Ba2HfNbO6 (Fm-3m), biaxial ε∥ = +3%, (111) plane
functional: HSE06
computed E$_{gap}$: 0.00 eV

La$_2$WO$_6$ (Pmn2$_1$), -2.25% biaxial strain in the (001) plane, other dimensions held
functional: r²SCAN+rVV10
computed E$_{gap}$: 3.25 eV

W2Si3Ge (Amm2)
functional: LAK
computed E$_{gap}$: 0.00 eV

ZrO2 (P42/nmc), +0.75% shear strain between [001] and [110]
functional: GLLB-SC
remark: doubtful
m$_h$* (harmonic average over directions): 1.732 m₀

InGa2Se4 (P-42m), +2.4% biaxial strain in the (100) plane
functional: r²SCAN
computed E$_{gap}$: 0.00 eV

ThBi (R-3m), +1% uniaxial strain along [0001]
functional: OFR2
near-Fermi-level density of states (DOS, window half-width ≈ 0.2 eV): 1.048 states/eV per atom
Fermi velocity averaged over the Fermi surface: 5.511 10⁵ m/s

BaPb$_4$S$_5$ (Immm)
functional: PET-MAD-S 1.6 (machine-learned potential)
lowest optical phonon frequency at Γ (imaginary shown as negative): -39.96 cm^-1

LaClAt$_2$ (R3m), +1% biaxial strain in the (0001) plane
functional: rev-vdW-DF2
computed E$_{gap}$: 1.78 eV

C$_{15}$H$_{10}$O$_2$ (P-1)
functional: r²SCAN
m$_h$* (harmonic average over directions): 2.272 m₀

PdN$_2$F$_{14}$ (I4/m), +4.5% biaxial strain in the (001) plane, other dimensions held
functional: r²SCAN+D3(BJ)
elastic strain energy: 2.974 meV/atom
average in-plane stress (σ$_{xx}$ + σ$_{yy}$)/2 (tensile > 0): 1.757 GPa

PdNb$_2$O$_6$ (C2/m), on the lattice of CuNb2O6
functional: HSE06
⟨d$_{NN}$⟩: 1.856 Å
average Pd-site bond length (2 nearest neighbors): 1.951 Å

HfFeAl5 (P4/mmm)
functional: PBEsol
near-Fermi-level density of states (DOS, window half-width ≈ 0.2 eV): 0.391 states/eV per atom